Calculated properties

Cs2HgGeBr6 [P4/mmm] / DFT (PBEsol) (remark: doubtful) / electronic density of states near the Fermi level (within about 0.4 eV) 0.068 states/eV per atom
AlTi6SiC4 [P-6m2] / vdW-DF-C09 / electronic density of states near the Fermi level (within about 0.4 eV) 0.308 states/eV per atom
Ru2MoTiSi2 [Pmc21] / r2SCAN meta-GGA / electronic density of states near the Fermi level (within about 0.4 eV) 0.653 states/eV per atom
Re3WSTe7 [Pm] / DFT-LDA / electronic density of states near the Fermi level (within about 0.4 eV) 0.435 states/eV per atom
Ni4Co4Si3Ge [Pm] / DFT (PBE) / electronic density of states near the Fermi level (within about 0.4 eV) 0.768 states/eV per atom
NbW3SSe7 [P3m1] / rVV10 / electronic density of states near the Fermi level (within about 0.4 eV) 0.218 states/eV per atom
Ni6PtIrSi8 [Pm], biaxially strained by -1.2% in the (001) plane / optB88-vdW / electronic density of states near the Fermi level (within about 0.4 eV) 0.280 states/eV per atom
Mn2PtGa [Pmmm], +2% uniaxial strain along [010], other dimensions held / DFT (PBEsol) / electronic density of states near the Fermi level (within about 0.4 eV) 0.785 states/eV per atom / largest atomic spin magnetic moment 3.131 Bohr magnetons / strain energy per atom 3.406 meV per atom / σ (uniaxial, tension positive) 4.259 GPa